Crystal  Space group  System  Method  Remark  Result
quartz (SiO2)  P3221  As dopant on a Si site, total spin moment of 0 μB in the +1 charge state and 1 μB in the 0 charge state  HISS  one charge is never the lowest (negative U); this method missed its lab check  charge-state transition level (0/+) referenced to the VBM 5.35 eV; charge-state transition level (0/+) under the CBM 3.62 eV
MgZnO2  Pmc21  As on Zn's site, an ordered alloy  DD-RSH-CAM  the host's gap may be too wide  charge-state transition level (+/3+) referenced to the VBM 3.42 eV; charge-state transition level (+/3+) under the CBM 2.31 eV
Si2ON2  Cmc21  interstitial Mo  G₀W₀@r²SCAN + r²SCAN relaxation energies  a lower state may be missing; less sure for a partly filled d or f shell; an unsure finite-size correction; a charge may not be stable; the host's gap may be too narrow; not converged with the cell's size; not checked against measurements  charge-state transition level (3-/2-) referenced to the VBM 6.21 eV
monoclinic HfO2  P21/c  vacancy-La pair (Va_O–La_Hf), 3-fold Hf-coordinated O site, mean distance 2.08 Å, total magnetic moment 1 μB for q = +2 and 0 μB for q = +1  HISS  the host itself traps this carrier about as well; this method missed its lab check  charge-state transition level (+/2+) referenced to the VBM 0.63 eV; charge-state transition level (+/2+) under the CBM 5.95 eV